Computed values

Crystal; Space group; System; Method; Result
AgCu3; P4/nmm, tetragonal; -; r2SCAN; "unscreened Drude plasma energy 8.62 eV; smallest principal Drude plasma energy ħω_p 8.29 eV; negative of the ratio of the real to the imaginary part of the permittivity at 633 nm 1.8; solar-weighted absorptance of an optically thick sample 18 %; T_vis of a 10 nm film 43 %; spectral width of the hyperbolic regime 0.00 eV"
Pd3CeCs2F12; R-3m, rhombohedral; -; r2SCAN; "Bader volume averaged over Cs sites 36.8 Å³; Bader volume averaged over Ce sites 15.5 Å³; Bader volume averaged over Pd sites 18.4 Å³; Bader volume averaged over F sites 15.7 Å³"
NbLiNaCl6; P-31c, trigonal; -; HSE06; max. abs. magnetic moment per Nb atom (within atomic spheres) 0.64 Bohr magnetons
BaYBS4; P21/m; -; HSE06; calculated Eg 2.76 eV
Cu2Pd6Cr; C2/m, monoclinic; -; r2SCAN; formation energy from the elements -0.10 eV atom⁻¹
La2IrB10; Pbam; -; r2SCAN; formation energy from the elements -0.68 eV atom⁻¹
La8RhIrPt2; P2/m; -; r2SCAN; elastic constant C46 2.9 GPa
Al7Ga6Y4; Im-3m, cubic; -; r2SCAN; "Bader volume averaged over Y sites 16.0 Å³; Bader volume averaged over Ga sites 24.9 Å³; Bader volume averaged over Al sites 15.6 Å³"
AuLa4; I4/m, tetragonal; -; r2SCAN; NN La–Au separation 3.22 Å
Fe10OF19; Amm2, orthorhombic; -; r2SCAN+U; volume 12.1 A^3/atom
Cu2YLaO2Se2; P4mm, tetragonal; -; r2SCAN; r²SCAN energy gap without spin-orbit interaction 1.72 eV
TlAmS2; R-3m; -; r2SCAN+rVV10; "EFG Vzz (Tl) -5.80 ×10²¹ V/m²; EFG asymmetry parameter η at the Tl site 0.00; EFG Vzz (S) 2.43 ×10²¹ V/m²; EFG asymmetry parameter η at the S site 0.00; absolute value of eQV_zz/h at the sulfur nucleus 4.08 MHz; frequency of the uppermost S NQR line 2.04 MHz"
Th(AsO4)Br; C2/m; -; r2SCAN; volume 17.7 A^3/atom
Fe5Ta4Hf; P4/mmm, tetragonal; -; r2SCAN; "normalized volume derivative of the magnetic moment, (V/M)(dM/dV) 2.71; inverse volume compressibility 194 GPa"
AgRuCsH6; Cm, monoclinic; -; r2SCAN; calculated Eg 0.88 eV
Ba2HfF8; Pnma; -; r2SCAN; CBM effective mass 9.40 m_0
C2H5NS; P2_1/c, monoclinic; -; r2SCAN+rVV10; "number of 3p electrons per sulfur atom in filled states 4.4; centroid of the occupied S 3p PDOS (E_VBM = 0) -1.27 eV"
MgMnTi2O6; R3; -; HSE06; max. abs. magnetic moment per Mn atom (within atomic spheres) 4.16 Bohr magnetons
TiCo5Ga2; I4/mmm; -; r2SCAN; "number of 3d electrons per titanium atom in filled states 3.0; band center ε_3d − EF of occupied Ti states -2.62 eV; number of 3d electrons per cobalt atom in filled states 7.8; band center ε_3d − EF of occupied Co states -2.62 eV; number of 4s electrons per gallium atom in filled states 1.1; band center ε_4s − EF of occupied Ga states -7.62 eV"
Al14Ca12O33; I-4, tetragonal; -; r2SCAN; "elastic constant C11 184 GPa; elastic constant C12 63.7 GPa; elastic constant C13 67.6 GPa; elastic constant C33 183 GPa; elastic constant C44 50.3 GPa; elastic constant C66 51.4 GPa"
Ta4Cu3; P6/mmm; -; r2SCAN; "optical dielectric constant (real part, 633 nm) -1.9; imaginary part of the dielectric function at 633 nm 17"
SnMnTl2F6; R-3, rhombohedral; -; r2SCAN+U shifted to the HSE06 gap; "RI (long-wavelength limit) 1.88; high-frequency dielectric constant 3.55; n at 589 nm 1.95; static electronic birefringence 0.029; Δn(589 nm) 0.045; Abbe coefficient 18"
Nb4ScC4; I4/m, tetragonal; -; r2SCAN; "ε2^inter(0.5 eV) 46; ε2^inter(0.75 eV) 46; ε2^inter(1 eV) 36; ε2^inter(1.25 eV) 32; ε2^inter(1.5 eV) 24; ε2^inter(2 eV) 21"
Sn2AgCuCa; I-4m2, tetragonal; 119Sn Mössbauer spectroscopy; r2SCAN; "isomer shift at Sn nuclei (CaSnO3 or SnO2 standard) 1.85 mm/s; Sn quadrupole splitting -0.53 mm/s; EFG Vzz (Sn) 6.40 ×10²¹ V/m²; EFG asymmetry parameter η at the Sn site 0.19"